wurtzite AlN (space group P63mc), Li on Al's site next to a vacancy of N, charge 0, spin 1/2, about Cs symmetry, nucleus: N with 4 Al at 1.84 to 1.93 Å, 3.14 Å from the atom with the most spin, mean of 2 alike by hybrid DFT (HSE06) => ¹⁴N isotropic hyperfine coupling constant 5.13 MHz, dipolar hyperfine coupling T of ¹⁴N (A∥ = A<sub>iso</sub> + 2T) 1.38 MHz, ¹⁴N nuclear quadrupole coupling constant 0.40 MHz, nuclear quadrupole coupling asymmetry η 0.56, net spin within the atom's Voronoi cell 0.027 electrons, PAW-sphere s spin population of the atom 0.002 electrons
ZrSiO4 (space group I41/amd), interstitial H, net spin 0 μB at charge +1 and 1 μB at charge 0 by hybrid DFT (HSE06) (remark: one charge is never the lowest (negative U)) => (+1/0) CTL above the VBM 5.82 eV, donor ionization energy (+1/0) 0.64 eV
Si<sub>2</sub>H<sub>6</sub>* → SiH<sub>3</sub>SiH<sub>2</sub>* + H* on Ni/Si-terminated NiSi(111) with 2.6 preadsorbed PF<sub>3</sub> per nm², 1.16 nm² cell by harmonic transition-state theory on r2SCAN+rVV10//rev-vdW-DF2 (remark: the same calculation in rev-vdW-DF2 missed its lab check on clean surfaces' barriers; the layer rearranges into a higher form than its reference, and a lower one may exist; any barrier to entering the layer is left out) => decadic logarithm of the reactive sticking coefficient at 300 °C in the absence of blocking by the layer -1.4
a regular Al-O bond near the interface of amorphous Al2O3 on SnO(001), 0.4 Å into the amorphous Al2O3 from interface 1, total charge 0, reaction: Al-O + HF → Al-F + H-O by r2SCAN+rVV10 (remark: one path at one site in one model; the bonds that change differ from those named; an end point may not be fully relaxed; may include a change elsewhere in the stack; the path dips below its start; not checked against measurements) => energy of the initial state with respect to the neutral site plus free HF -0.15 eV
gaseous MoCp(CO)2(NO), name: dicarbonyl(cyclopentadienyl)(nitrosyl)molybdenum by binary-encounter-Bethe (BEB) theory on G0W0 levels//ωB97X-D3(BJ) (remark: not checked against measurements) => maximum total ionisation cross section by electron impact 26.7 Å², electron energy at the ionization cross section maximum 79 eV
gas-phase dissociative electron attachment e⁻ + SiCl3(NEtMe) → SiCl2(NEtMe) + Cl⁻ by CCSD(T)//ωB97X-D3(BJ) (remark: not checked against measurements) => thermochemical threshold E<sub>th</sub>(0 K) 1.22 eV
(Zn, Hf) co-doped layered hexagonal Al<sub>0.75</sub>Sc<sub>0.25</sub>N with 4.17% Zn and 4.17% Hf on the cation sites, layers held flat, stress-free, one quasi-random Al32Sc12Hf2Zn2N48 cell by DFT (r2SCAN) (remark: not checked against measurements) => lattice parameter a 3.423 Å, unit-cell dimension along the c axis 4.302 Å
amorphous In-Ga-Zn oxide (In:Ga:Zn = 2:1:2), In atom (with a share of the trapped electrons; neighbours O at 2.08, 2.12 and 2.13 Å; nearest metal Ga at 2.65 Å; 2.03 Å from the defect) at an O vacancy holding one H (charge -1; as H on metal; the missing O was bonded to 1 In, 1 Ga and 1 Zn; nearest metals Ga at 1.5 Å, Zn at 1.9 Å, In at 2.0 Å, Zn at 3.4 Å and Zn at 3.7 Å) by DFT (r2SCAN) (remark: not checked against measurements; a learned potential made the glass; it may ionize in a larger cell; metals trap two of the electrons, and in HSE06 such forms are almost never as stable as charge +1; without the cell's charged background, about 0.2 eV higher per unit of positive charge; with the core hole its sign may differ) => initial-state indium 1s core-electron binding energy minus its mean value in the film without defects -0.28 eV, In 1s binding energy shift without final-state effects, relative to the same atom in the absence of the defect -0.02 eV